With HSE06 hybrid DFT, we obtain for VMo (P4/mmm) (3 + 3 superlattice) a formation energy of -0.09 eV/atom.